Computed values

RPBE run on GaN in P63mc, wurtzite-type, stretched along [10-10] with transverse and shear stresses relaxed to zero (remark: not checked against measurements) finished: engineering tensile strain at the peak stress = 16.5 %
PBEsol run on Si3N4 in P63/m, β-Si3N4 prototype, stretched along [10-10] with all other strains free to relax (remark: not checked against measurements) finished: engineering tensile strain at the peak stress = 22.5 %
RPBE run on RuAl in Pm-3m, under uniaxial tension along [211], all other stress components relaxed (remark: not checked against measurements; in r2SCAN an instability sets in before the peak) finished: engineering tensile strain at the peak stress = 20 %
r2SCAN run on C in Fd-3m, under uniaxial tension along [110], all other stress components relaxed (remark: not checked against measurements; in r2SCAN an instability sets in before the peak) finished: engineering tensile strain at the peak stress = 25 %
RPBE run on InAs in F-43m, under uniaxial tension along [111], all other stress components relaxed (remark: not checked against measurements) finished: engineering tensile strain at the peak stress = 15 %
RPBE run on WSi2 in I4/mmm, C11b structure, uniaxial tension along [001], all other stress components relaxed (remark: not checked against measurements; in r2SCAN an instability sets in before the peak) finished: engineering tensile strain at the peak stress = 17.5 %
PBEsol run on SiC in F-43m, under uniaxial tension along [110], all other stress components relaxed (remark: not checked against measurements) finished: engineering tensile strain at the peak stress = 30 %
PBEsol run on HfN in Fm-3m, in tension along [100], other stresses relaxed (remark: not checked against measurements; in r2SCAN an instability sets in before the peak) finished: engineering tensile strain at the peak stress = 10 %